DFT results

K2Rb2SeSO6 (P3m1) by r²SCAN+D3(BJ) (remark: doubtful: the cell and its end members may not have kept one structure) => formation energy referenced to the P3m1 phases of K₄SeSO₆ and Rb₄SeSO₆ -2.959 meV atom⁻¹
KRb₃SeSO₆ (P3m1) by PBE0-1/3 (remark: doubtful: it includes the strain energy of another functional's geometry) => formation energy referenced to the P3m1 phases of K₄SeSO₆ and Rb₄SeSO₆ -11.96 meV atom⁻¹